* θ-Al2O3 (C2/m), vacancy of Al, charge +1, spin 1, on the Al site with 4 O at a mean 1.77 Å, about C1 symmetry, nucleus: Al with 5 O at 1.79 to 1.95 Å, part of the defect, 3.49 Å from the atom with the most spin: PBEsol on HSE06 geometries (remark: the state is in doubt; the isotropic part lacks core polarization) ²⁷Al isotropic hyperfine coupling constant -2.49 MHz, axial part b of the aluminum-27 hyperfine interaction (A∥ = A_iso + 2b) 0.47 MHz